[r2SCAN] C2N3Nb2Ti3 (space group No. 139): V/N = 10.3 Å³/atom
[PET-OMAD-S (machine-learned potential)] Cu4GeS8TiZn2 (space group No. 6): V/N = 18.3 Å³/atom
[r2SCAN] IrPt3 (space group No. 221): V/N = 15.0 Å³/atom
[r2SCAN] Sc4Pd2CuIn (space group R-3m): V/N = 18.7 Å³/atom